First-principles data

the RPA on formation and cohesion (on r2SCAN's orbitals) gives Sr3MgO4 (Amm2) a cohesive energy E$_{coh}$ from ACFDT-RPA of 4.84 eV atom⁻¹ and a ΔE$_f$^RPA of -2.86 eV atom⁻¹.
r2SCAN meta-GGA predicts that MgLi$_2$H$_4$ (Pbam, no. 55) has a formation energy from the elements of -0.36 eV atom⁻¹.
HSE06 hybrid DFT predicts that V$_4$Sr$_4$O$_{11}$ (C2/m, no. 12) has a calculated band gap of 1.58 eV.
r2SCAN meta-GGA gives the Au$_8$Sr$_3$(107) surface (Immm, no. 71) (remark: perhaps lowered by a distortion) a γ$_{surf}$ of 0.64 J/m2.
r2SCAN meta-GGA predicts that rock-salt NaF (Fm$\bar{3}$m, no. 225) has a relative energy of the zinc-blende phase of 138 meV/atom.
PBEsol+DMFT at 600 K with a fixed double counting, paramagnetic predicts that Co$_2$Sc$_3$ (R$\bar{3}$, no. 148) (double counting: fixed, bands: pbesol, kelvin: 600) has a DMFT-calculated electronic gap of the paramagnet of 0.0 eV, a mass enhancement m*/m from DFT+DMFT of 1.10, a γ per formula unit (DMFT) of 9.2 mJ/(mol K²), a largest long-lived local moment along one axis in paramagnetic DMFT of 0.10 μB and a highest DMFT-calculated instantaneous local moment along the quantization axis of 1.39 μB.
r2SCAN meta-GGA gives Cr3S4-type FeTi2S4 (C2/m) an elastic shear modulus of 51 GPa and an elastic modulus (E) of 123 GPa.
diffusion Monte Carlo on cohesion (with LDA's fixed nodes) predicts that Ca$_5$B$_4$SeO$_{14}$ (P4/mnc, no. 128) has a diffusion Monte Carlo cohesive energy of 5.84 eV atom⁻¹.
HSE06 hybrid DFT gives MgCdTe2 (P-4m2) a calculated band gap of 2.31 eV.
r2SCAN+rVV10 gives the (114) surface of Tb3Cu4Sn4 (Immm) a γ$_{surf}$ of 1.37 J/m2.
r2SCAN meta-GGA gives V2Ni9Cu (P4/mmm) a net magnetization of 0.04 μB/atom.
r2SCAN+rVV10 predicts that CaNaP (F$\bar{4}$3m, no. 216) has a formation energy from the elements of -0.99 eV atom⁻¹.